First-principles data

- Al2 As3 In1 (010) (Cc, No. 9), 12.3 Å thick: LDA (remark: doubtful: it includes the strain energy of another functional's geometry) surface energy γ 0.8 J/m^2